Computed values

According to r2SCAN-D4//ωB97X-D3(BJ), the gas-phase dissociative electron attachment e⁻ + OSiMe3 → Si(O)Me2 + CH3⁻ (parent molecule: trimethylsiloxyl radical) (remark: not checked against measurements) has a thermochemical threshold energy at 0 K of 1.19 eV. At the r2SCAN on HSE06 geometries level, interstitial N in beta-Ga2O3 (C2/m) (charge 0, spin 1/2, about C1 symmetry, nucleus: O with 3 Ga at 1.83 to 1.97 Å, 3.63 Å from the atom with the most spin) shows a quadrupole coupling eQVzz/h of ¹⁷O of 4.71 MHz and a net spin on the atom (in its Voronoi cell) of 0.012 electrons.